Q: What does DFT-PBEsol give for cubic BaSrZrPbO6 in F-43m, cubic (remark: doubtful: the cell and its end members may not have kept one structure)?
A: The mixing energy relative to Ba2ZrPbO6 and Sr2ZrPbO6 in the Fm-3m structure is 2.635 meV atom⁻¹.